Calculated properties

When the aqueous cleavage of the Si-Ge bond of SiH2(GeH3)-GeH3 (a cluster model of SiGe) by OH⁻ (no further explicit waters, etchant at 1 mol/L, associative path) is calculated with DLPNO-CCSD(T)/CBS//B3LYP-D4 plus ωB97M-V/SMD solvation (remark: this method missed its lab check; with so few waters the separated reactants lie too high, so the etchant seems too reactive), the free energy of the pre-reaction complex with respect to the isolated reactants at 25 °C is 16.0 kJ/mol, the G_rel of the 1st TS (forming Si–O bond, 25 °C, zero at separated reactants) is 33.4 kJ/mol, the free energy of intermediate 1 (adduct) at 25 °C with respect to the separated reactants is -13.7 kJ/mol, the G(TS2) − G(separated reactants) for the Si–Ge bond-breaking step at 25 °C is -10.0 kJ/mol, the G_rel of intermediate 2 after bond scission and attachment of a new group to the center (25 °C, reference: separated reactants) is -47.0 kJ/mol and the Gibbs free energy change at 25 °C from the isolated reactants to the third transition state (transfer of hydrogen) is -21.8 kJ/mol.

We ran harmonic transition-state theory on rev-vdW-DF2 on the reaction SiH* → H* + Si* on Si-terminated Mo3Si(110) precovered with 8.9 C per nm² (A = 1.35 nm²) (remark: this method missed its lab check on clean surfaces' barriers; the surface itself rearranges; the layer rearranges into a higher form than its reference, and a lower one may exist; an adsorbed atom has sunk below the surface; an adsorbed state may be short-lived; the barrier may be far too high, as the path may not begin at the reactant's lowest pose; may include a further rebuilding of the surface) and found that its base-10 logarithm of the per-site reverse rate constant in s⁻¹ at 300 °C and unit coverages is 3.3.

When a surface Cu atom (bonded to 9 Cu, and to 2 C of the adsorbate; 0.1 Å above the adsorbate-free surface's top heavy atom; one of 2 alike) beside intact adsorbed 3-hexyne on uncovered (111) face of copper (coverage 0.67 × 10¹⁴ cm⁻²) is calculated with RPBE ΔSCF on r2SCAN+rVV10 geometries (remark: its lab check passed, but had no case like this), the Cu 2p3/2 core-level binding energy (CLBE, Fermi-level reference, aligned to one measured peak) is 932.83 eV and the Cu 2p3/2 core-level shift with respect to the substrate line is 0.02 eV.

When a neutral N atom on C's site in H-covered diamond(111) (simulation cell of area 0.88 nm²) is calculated with HSE06-D3(BJ)//r2SCAN+rVV10 (remark: r2SCAN+rVV10 missed its lab check; a carrier lies partly on the slab's underside; a state is metallic, and so sensitive to the k-mesh; includes a rearrangement of the surface; its electronic state is in doubt; may include the trapping of the dopant's carrier), the segregation energy from the eighth atomic layer to the second atomic layer (negative if favourable) is -0.21 eV and the segregation energy from the eighth atomic layer to the third atomic layer (negative if favourable) is -0.58 eV.

When a Mg_Al-C_Al pair in alpha-alumina (charge +3, spin 3/2, about C1 symmetry, nucleus: O with 4 Al at 1.88 to 2.07 Å, 4.46 Å from the atom with the most spin) is calculated with DD-PBE0 on HSE06 geometries (remark: the ground state is unsure), the ¹⁷O hyperfine coupling (Axx + Ayy + Azz)/3 is -11.1 MHz, the electron–nuclear dipolar coupling constant T for ¹⁷O (A∥ = A_iso + 2T) is -11.7 MHz, the CQ(¹⁷O) is -1.81 MHz and the atomic spin population (Voronoi partitioning) is 0.202 electrons.

When Ge on Mo's site in 2H-MoTe2 (space group P63/mmc) is calculated with r2SCAN+rVV10 with HSE06 band edges (remark: a charge may not be stable), the maximum stable charge state is 2 e and the lowest stable charge state is -2 e.

We ran HSE06-D3(BJ) on r2SCAN+rVV10 geometries on a bilayer of GaSe-type In2SeTe (Se-In-In-Te from the bottom) on GaSe-type In2SeTe (Te-In-In-Se from the bottom) midway between AbbA BccB and AbbA CaaC stacking (sites lettered from the bottom, anions in capitals) (remark: not checked against measurements; sensitive to the layer spacing, which this method didn't relax) and found that its energy difference ΔE from the AbbA BccB stacking order is 37.36 meV per unit cell.

We ran PBEsol on r2SCAN+rVV10 geometries on a short-circuited Pt(111)/Hf0.5Zr0.5O2(111)/Pt(111) capacitor with the film in the ferroelectric Pca2_1 phase (6 cation planes thick, ordered alloy, fcc Pt strained to fit the film, abrupt single-domain model, polarization counted from cubic fluorite, with 1/2 O added and 1/2 H added for each outermost cation at its top interface, polarized toward the top interface) (remark: not checked against measurements; an electrode reconstructed; an electrode reconstructed in the reference capacitor; includes any change in the interface's reconstruction) and found that its interfacial OH formation energy relative to the stoichiometric interface, with O2 and H2 at 0 K and no corrections is -2.26 eV per OH added.

When a wurtzite-phase Al0.67Sc0.33N(0001) layer between two molybdenum (110) contacts held at the same potential (8 cation planes thick, ordered alloy with zigzag chains of the rarer cation, bcc Mo strained to fit the film, single domain, with In in place of all the outermost cations at its top interface) is calculated with RPBE on r2SCAN+rVV10 geometries (remark: not checked against measurements; an interface reacted; such voltages were far off in lab checks, mostly with the wrong sign), the built-in bias from the top-minus-bottom electron barrier difference at zero electric displacement is 0.14 V.

When an In atom (with a share of the trapped electrons; neighbours O at 2.09, 2.11 and 2.15 Å; nearest metal In at 2.85 Å; 3.78 Å from the defect) at interstitial H (charge -1; as a hydroxyl; nearest metals Ga at 2.4 Å, In at 2.7 Å, In at 2.7 Å, In at 2.9 Å and In at 3.1 Å) in amorphous indium gallium zinc oxide with an atomic ratio of In:Ga:Zn = 4:1:1 is calculated with LAK ΔSCF on r2SCAN geometries (remark: not checked against measurements; a learned potential made the glass; metals trap two of the electrons, and in HSE06 such forms are almost never as stable as charge +1; includes a lasting rearrangement of the glass; without the cell's charged background, about 0.2 eV higher per unit of positive charge), the In 3d XPS binding energy shift vs. the mean over In atoms in the defect-free film is 0.44 eV.

When the recoil ejection of As from the surface of clean InAs(110) surface (T = 0 K, cell area A = 1.57 nm², outward recoil ⊥ surface, outermost As bound to 3 substrate In atoms) is calculated with r2SCAN molecular dynamics (remark: not checked against measurements), the outward kinetic energy of escaped arsenic (estimated, 6.863 eV recoil) is 0.58 eV and the outward kinetic energy of escaped arsenic (estimated, 7.364 eV recoil) is 1.31 eV.

When an O atom (bonded to 1 In, 1 Ga and 1 Zn; 2.79 Å from the defect) at an O vacancy (charge 0; the missing O was bonded to 1 Ga and 3 Zn; nearest metals Zn at 1.6 Å, Ga at 1.7 Å, Zn at 2.3 Å, Zn at 2.5 Å and In at 3.2 Å) in amorphous indium gallium zinc oxide with an atomic ratio of In:Ga:Zn = 3:2:1 is calculated with LAK on r2SCAN geometries (remark: such values missed their lab check; a learned potential made the glass), the ¹⁷O quadrupolar coupling constant C_Q is 3.60 MHz.

When oxygen atom occupying an interstitial hole at the (111) twin grain boundary in MnP-type NiSi (one impurity atom per 1.14 nm²) is calculated with r²SCAN (remark: not checked against measurements), the segregation energy from its most stable form, which pushes one Ni off its site into an interstice, in bulk NiSi (negative if bound) (most stable site) is -1.97 eV.

When a Zn atom (with a share of the trapped electrons; neighbours O at 1.94, 2.01 and 2.02 Å; nearest metal Ga at 2.44 Å; 1.58 Å from the defect) at an O vacancy holding one H (charge -1; as H on metal; the missing O was bonded to 2 In and 1 Ga; nearest metals Zn at 1.6 Å, Ga at 1.7 Å, In at 2.3 Å, In at 2.5 Å and In at 3.7 Å) in amorphous indium gallium zinc oxide with an atomic ratio of In:Ga:Zn = 1:2:1 is calculated with r2SCAN ΔSCF (remark: not checked against measurements; a learned potential made the glass; metals trap two of the electrons, and in HSE06 such forms are almost never as stable as charge +1; without the cell's charged background, about 0.2 eV higher per unit of positive charge), the Zn 2p XPS binding energy shift vs. the mean over Zn atoms in the defect-free film is -0.31 eV.

We ran r2SCAN on HSE06 geometries on a Zr_Al-Zr_Al pair in AlN (aluminum nitride) (charge +1, spin 1/2, about Cs symmetry, nucleus: N with 2 Al at 1.85 to 1.87 Å and 2 Zr at 2.06 to 2.07 Å, 2.06 Å from the atom with the most spin) and found that its CQ(¹⁴N) is 0.83 MHz and its atomic spin population (Voronoi partitioning) is 0.067 electrons.

When Ni(tmeda)Cl2* + Al(C2H5)3* → Ni(tmeda)Cl* + Al(C2H5)3Cl* on the Al-terminated NiAl(100) surface (tmeda: tetramethylethylenediamine) is calculated with r2SCAN+rVV10//rev-vdW-DF2 (remark: this method puts whole depositions too far uphill), the surface reaction energy ΔE, each adsorbate in its own cell is -0.13 eV.

We ran r2SCAN+rVV10 on CF4 on aminated m-HfO2(001) with 3.8 nm⁻² of bridging NH2 and 3.8 nm⁻² of bridging OH (0.95 intact molecules per nm²) (remark: the surface is metastable, as it has a lower form) and found that its adsorbate charge state from Bader charge analysis (net charge, electron gain negative) is -0.03 e and its adsorption-induced vacuum level shift is -0.07 eV.

When a F_i-Li_Zn pair in monoclinic InGaZnO4 (IGZO) (space group P2/m, no. 10) (Ga and Zn ordered in rows, charge -1, spin 1/2, about C1 symmetry, nucleus: F with 1 Li at 1.80 Å, 1 Ga at 1.87 Å and 1 Zn at 2.13 Å, part of the defect, 2.19 Å from the atom with the most spin) is calculated with HSE06, the atomic spin population (Voronoi partitioning) is 0.061 electrons, the net s-electron spin within the atom's projector augmented-wave sphere is 0.001 electrons and the PAW-sphere p spin population of the atom is 0.060 electrons.

When a single iridium adatom on titanium (0001) subjected to 3% in-plane biaxial compression is calculated with transition-state theory on PBEsol (remark: not checked against measurements; a lower site may have been missed; probably depends on the cell's size; the program warned about an electronic state; the clean slab's structure differs between functionals), the k_hop per path along the easiest direction (T = 25 °C) is 4e+06 s⁻¹, the k_hop per path along the easiest direction (T = 100 °C) is 5.6e+07 s⁻¹, the k_hop per path along the easiest direction (T = 250 °C) is 1.1e+09 s⁻¹ and the k_hop per path along the easiest direction (T = 400 °C) is 6e+09 s⁻¹.

We ran rev-vdW-DF2 on Al(CH3)3 on the (211) surface of rhodium precovered with 5.6 chlorine atoms per nm² (A = 1.07 nm²) (remark: this method missed its lab check on clean surfaces; a bond is so stretched that an adsorbate may be little more than its pieces; an adsorbed state may be short-lived; it may split as it lands) and found that its Ead (negative = bound) is -1.79 eV and its shift in adsorption energy vs. the clean surface (positive if weaker) is 0.55 eV.

When a V_C-P_C pair in 4H-silicon carbide (hk configuration on C sites, total magnetic moment 0 μ_B for q = +1 and 1 μ_B for q = 0) is calculated with DD-r2SCAN (remark: one charge is never the lowest (negative U); such values missed their lab check), the Franck–Condon relaxation energy in charge state +1 after a vertical transition from charge state 0 is 0.69 eV, the S (q = +1, from the q = 0 geometry) is 18, the accepting-mode phonon energy ħΩ for charge state +1, along the +1/0 configuration coordinate is 35 meV, the Franck–Condon relaxation energy in charge state 0 after a vertical transition from charge state +1 is 0.56 eV, the S (q = 0, from the q = +1 geometry) is 17 and the accepting-mode phonon energy ħΩ for charge state 0, along the +1/0 configuration coordinate is 29 meV.

When Ti migration by the interstitial mechanism in TaN (space group P-62m) is calculated with PBEsol on r2SCAN geometries (remark: not checked against measurements; may not be converged with the cell's size), the dissolution energy of Ti at the rate-limiting saddle point (reference: bulk titanium) is 9.13 eV.

When the band of the antisymmetric deformation of CH3 bonded to N (mixed with the umbrella of CH3 bonded to N; the lower in wavenumber of 2 such; 2 modes per cell) at the reacting site after the step SiMe3(NMe2) → SiMe3* + NMe2* on bare GaN(10-10) (simulation cell of 1.0 nm²) is calculated with PBEsol (remark: not checked against measurements; the product may have lower forms; rough, from few k-points), the sum of the two in-plane components of the infrared intensity per cell is 18 km/mol.

We ran LAK on r2SCAN geometries on an O atom (bonded to 3 In; 3.66 Å from the defect) at an O vacancy (charge 0; the missing O was bonded to 3 In; nearest metals In at 1.9 Å, In at 2.0 Å, In at 2.3 Å, In at 2.5 Å and In at 3.4 Å) in a-In2O3 (remark: such values missed their lab check; a learned potential made the glass; it may ionize in a larger cell; includes a lasting rearrangement of the glass) and found that its ¹⁷O quadrupolar coupling constant C_Q is 2.39 MHz.